DFT results

At the r2SCAN + Boltzmann transport with a constant mean free path level, 1H-CaAlSi in P-6m2 (r2SCAN structure) (remark: this method missed its lab check; the mean Hall coefficient's sign depends on the scattering that is assumed) shows an ordinary RH (B ∥ a, B → 0, 295 K) of -0.195 ×10⁻¹⁰ m³/C, a normal Hall coefficient at 295 K in a weak magnetic field parallel to c (negative for n-type conduction) of -1.78 ×10⁻¹⁰ m³/C and a low-field ordinary Hall constant at 295 K, averaged over field directions (positive if hole-like) of -0.725 ×10⁻¹⁰ m³/C.
At the DFT-r2SCAN level, the substitutional Si-F pair (both on Cu sites) in cubic Cu in Fm-3m (108-site supercell, 1.80 Å apart, on lattice sites 2.53 Å apart, sharing 4 host neighbours) shows a d_min(F-Cu) of 2.35 Å and a distance of the fluorine atom from its nominal lattice position of 0.86 Å.
At the RPBE//r2SCAN+rVV10 level, the ligand transfer F* + SiCl2(CH3)2 → Cl* + SiFCl(CH3)2, which hands Cl to a top Y atom (originally bonded to 8 F) on YF3(010) (1.66 nm² cell) (remark: r2SCAN+rVV10 missed its lab check on barriers; a higher saddle may lie on the way; the saddle covers only a later part of the step) shows a forward activation barrier starting from the adsorbed reactant of 0.78 eV, an apparent activation barrier relative to the separated reactants of 1.17 eV and an overall activation energy with desorption included, taken as the largest climb from any state to a later one of 1.17 eV.
At the DFT-r2SCAN level, C on N's site in wurtzite AlN in P63mc (net spin 0 μB at charge +5 and 1 μB at charge +4, in a metastable form at charge +4) (remark: it has rearranged away from the named sites; an unsure charge correction; one charge would lose its carrier to a band; this method missed its lab check) shows an ε(5+/4+) − Ev of -0.21 eV and an Ec − ε(5+/4+) of 5.11 eV.
According to transition-state theory on r2SCAN+rVV10, the reaction Hf(NEtMe)4 → C12H31HfN4* + H* (by C-H scission; Hf(NEtMe)4 = tetrakis(ethylmethylamido)hafnium) at a full inhibitor layer of butanal (bound by butanal → C4H7O* + ½ H2; 3.8 per nm²) on bare Ru(0001) (1.57 nm² cell, gas at 10 Pa) (remark: not checked against measurements; an unconfirmed saddle; the inhibitors move aside, over an unknown barrier; with estimated vibrations) has an Arrhenius activation energy of the surface reaction starting from the adsorbed state at 250 °C of 1.05 eV, a log10 A (s⁻¹), reaction from the adsorbed state, 250 °C of 9.7, a log k (base 10, k in s⁻¹) for the surface reaction from the adsorbed state at 250 °C of -0.4, a log kb (base 10, backward reaction, s⁻¹) at 250 °C of 10.1 and a log10 of the reaction probability at 250 °C of -13.8.
According to LAK on r2SCAN geometries, an O atom (bonded to 1 Ga and 2 Zn; 2.87 Å from the defect) at interstitial H (charge -1; as a hydroxyl; nearest metals Ga at 2.4 Å, Zn at 2.5 Å, Zn at 2.9 Å, Zn at 2.9 Å and Ga at 3.1 Å) in a-InGaZnO4 (cooling rate 3 K/ps) (remark: such values missed their lab check; a learned potential made the glass; metals trap two of the electrons, and in HSE06 such forms are almost never as stable as charge +1) has a C_Q(¹⁷O) of 4.84 MHz.
According to HSE06 (partly with r2SCAN force constants) + T-matrix and Boltzmann transport, hafnium substituting for indium in bixbyite In2O3 in Ia-3 (C2-symmetric In site, charge +1, no free-carrier scattering, 1e20 defects/cm³) (remark: the same calculation in r2SCAN missed its lab check on dopants that give free carriers; the defect's scattering is probably a little low) has an average inverse relaxation time for phonon-defect scattering at 0.5 THz of 0.0064 ns⁻¹, an average inverse relaxation time for phonon-defect scattering at 1 THz of 0.11 ns⁻¹, an average inverse relaxation time for phonon-defect scattering at 1.5 THz of 0.63 ns⁻¹, an average inverse relaxation time for phonon-defect scattering at 2 THz of 2.5 ns⁻¹, an average inverse relaxation time for phonon-defect scattering at 3 THz of 17 ns⁻¹ and an average inverse relaxation time for phonon-defect scattering at 4 THz of 26 ns⁻¹.
According to a collision-limit estimate on ωB97M-V//PBE0-D3(BJ), the gas-phase reaction LaCp2(NEt2) → LaCp2 + NEt2 (remark: not checked against measurements) has an upper limit of log10 k∞ (k∞ in s⁻¹) at 200 °C of -19.7, an upper limit of log10 k∞ (k∞ in s⁻¹) at 300 °C of -12.9 and an upper limit of log10 k∞ (k∞ in s⁻¹) at 400 °C of -8.1.
At the LDA on r2SCAN geometries level, the CTB on (111) in cubic CdTe in F-43m (a rotation twin, under 2% compressive biaxial strain in the plane) (remark: not checked against measurements) shows a planar fault energy of 5.1 mJ/m².
According to DFT-PBEsol, C on Al's site in alpha-Al2O3 in R-3c (charge +1, C relaxed off the site) has a smallest eigenvalue of the on-site force-constant matrix of C of 19.7 eV/Å², an intermediate principal value of the onsite force-constant tensor Φii of the carbon atom of 66.3 eV/Å² and a C self-force constant along the stiffest principal axis of 66.3 eV/Å².
According to harmonic transition-state theory on r2SCAN+rVV10//rev-vdW-DF2, the reaction Ta(N(CH3)2)(NH)* + H* → Ta(NH)* + HN(CH3)2* on N-terminated ε-TaN(10-11) (remark: the same calculation in rev-vdW-DF2 missed its lab check on barriers; the saddle is only one stage's, and another may be higher; DFT didn't follow the whole path) has a log₁₀(k1/s⁻¹), forward step, per site with θ = 1 for each adsorbed reactant, T = 200 °C of -10.4, a log₁₀(k1/s⁻¹), forward step, per site with θ = 1 for each adsorbed reactant, T = 300 °C of -6.2, a log₁₀(k1/s⁻¹), forward step, per site with θ = 1 for each adsorbed reactant, T = 400 °C of -3.2 and a log10(k_rev/s⁻¹) at 300 °C, per site at unit coverages of 4.7.
At the PBE0-D3(BJ) level, gaseous Al(acnac)3 (acnac: 4-methylamino-3-penten-2-onato) shows a dipole moment μ of 2.01 D, an energy of the highest-lying occupied molecular orbital of -5.57 eV, a calculated energy difference between the LUMO and the HOMO of 4.84 eV, a ZPE of 1219.1 kJ/mol, a molar entropy under standard conditions of pressure, 298 K of 753 J/(mol K) and a harmonic wavenumber of the strongest infrared band of 1591 cm⁻¹.
According to r2SCAN+rVV10 with HSE06 band edges, an interstitial arsenic atom in zinc-blende AlSb (remark: a lower state may be missing; a charge may not be stable) has a ZPL energy for electron capture by the 0 charge state of 0.98 eV, a dFC (electron capture, initial charge state 0) of 0.15 eV, an average phonon energy for electron capture in charge state 0 of 32 meV, a S (Huang–Rhys, lower bound) for e⁻ capture at q = 0 of 4.7, a classical barrier for nonradiative electron capture in the 0 charge state of 1.14 eV and an emission bandwidth at room temperature for electron capture by a center of charge 0 of 0.22 eV.
At the harmonic transition-state theory on optB88-vdW//rev-vdW-DF2 level, the surface reaction AlH(CH3)2Cl(ads) + Rh(CO)2(ads) → Rh(CH3)(CO)2(ads) + AlH(CH3)Cl(ads) on Al/Rh-terminated RhAl(110) (remark: the same calculation in rev-vdW-DF2 missed its lab check on barriers; a bond is so stretched that an adsorbate may be little more than its pieces; the barrier may be far too high, as the path may not begin at the reactant's lowest pose) shows a log₁₀(k1/s⁻¹), forward step, per site with θ = 1 for each adsorbed reactant, T = 200 °C of 0.2, a log₁₀(k1/s⁻¹), forward step, per site with θ = 1 for each adsorbed reactant, T = 300 °C of 2.3 and a log₁₀(k1/s⁻¹), forward step, per site with θ = 1 for each adsorbed reactant, T = 400 °C of 3.8.
According to r2SCAN+rVV10, a Cl atom (bonded to Si of the surface) of reacted MoOCl4 (split into Cl3MoO (on O) and Cl (on Si)) on a-SiO2 (4.1 F/nm²) (coverage 0.69 per nm²) (remark: one small patch, and a learned potential made the glass; the surface is metastable, as it has a lower form; other products may be lower) has an adsorbate–surface Cl–Si bond length of 2.04 Å and a height relative to the topmost heavy atom of the surface before adsorption of -1.7 Å.
At the PBEsol on HSE06 geometries level, an interstitial iron atom paired with an interstitial hydrogen atom in diamond cubic Si in Fd-3m (charge +2, spin 3/2, about Cs symmetry) shows a spin population summed over all Fe atoms of 2.00 electrons, a spin population summed over all H atoms of 0.00 electrons and a spin population summed over all Si atoms of 1.01 electrons.
At the collision-limit rate theory on PBE0-D3(BJ)//ωB97X-D3(BJ) level, the gas-phase formation of TiHBr3 and BH2Br from TiBr4 and BH3 via ligand exchange (remark: not checked against measurements; no saddle was found, and the real rate may be far lower) shows an upper bound on log10 k_HPL at 100 °C (k in cm³/molecule/s) of -19.6, an upper bound on log10 k_HPL at 200 °C (k in cm³/molecule/s) of -17.0, an upper bound on log10 k_HPL at 300 °C (k in cm³/molecule/s) of -15.3 and an upper bound on log10 k_HPL at 400 °C (k in cm³/molecule/s) of -14.1.
According to r2SCAN+rVV10, the reaction SiMe(NMe2)3 → SiMe(NMe2)2* + NMe2* (SiMe(NMe2)3 = tris(dimethylamino)(methyl)silane) on pristine Mo(110) (1.12 nm² cell) (remark: not checked against measurements) has a reaction energy before product desorption, relative to the separated reactants, with the surface annealed of -3.50 eV.
According to HSE06-D3//r2SCAN+rVV10, InEt3 adsorbed on bare wurtzite ZnO(10-10) (coverage 0.75 per nm², intact) (remark: not checked against measurements; partly dissociated, with a bond stretched by over 18%; at best metastable, as a reacted form is lower in r2SCAN+rVV10) has an adsorption energy, defined as E(adsorbate/surface) − E(surface) − E(free adsorbate) of -2.28 eV.
At the DFT-r2SCAN level, Sn on B's site in BN in F-43m shows a Sn–N nearest-neighbour bond length for charge +1 of 1.88 Å and an off-center displacement of Sn (charge state +1) of 0.01 Å.
According to r2SCAN + T-matrix and Boltzmann transport, fluorine substituting for carbon in 4H-SiC in P6_3mc (4H polytype, hexagonal (h) C site, charge +1, F relaxed off the site, no free-carrier scattering, averaged over directions) (remark: this method missed its lab check on dopants that give free carriers; the defect's scattering is probably a little low) has a κL at room temperature with 1 × 10¹⁷ defects/cm³ of 426 W/(m K), a κ_lat(300 K) at a defect concentration of 1×10¹⁸ cm⁻³ of 407 W/(m K), a lattice thermal conductivity (LTC) with 1 × 10^19 defects/cm^3 at room temperature of 315 W/(m K) and a κ_latt(300 K) at a defect concentration of 1×10²⁰ cm⁻³ of 164 W/(m K).
At the r2SCAN+rVV10 level, Ti-doped orthorhombic Pbcn HfO2 with 6.25% of cation sites doped (clamped to the polar phase's (001) plane at -2% biaxial strain, in its own lowest orientation, one quasi-random Hf30Ti2O64 cell) (remark: not checked against measurements) shows a smallest pseudocubic lattice constant of 4.899 Å, a second-longest pseudocubic lattice parameter of 5.118 Å and a pseudocubic long-axis length of 5.706 Å.
At the HISS level, a Si dangling bond (backed by two Si and one O) near the interface of HfO2/SiO2 on Si(001) (model 2) (0.5 Å into the Si from interface 1, the upper (001) face of Si against SiO2, total charge 0, reaction: Si• + H2 → Si-H + H) (remark: one path at one site in one model; the released atom ends up bonded, not free; the same calculation in HSE06 missed its lab check) shows a forward energy barrier of 1.02 eV, an ETS − EFS of 2.15 eV and an energy of reaction (final minus initial state) of -1.13 eV.
According to ωB97M-V//r2SCAN+rVV10, the reaction GaCl* + 2 F* → Ga vacancy + GaF2Cl(g) at a top Ga atom (originally bonded to 5 F) on fivefold site on the (01-12) surface of GaF3 (2.01 nm² cell) (remark: not checked against measurements; a state may be metastable) has an energy to desorb the etch product of 4.20 eV.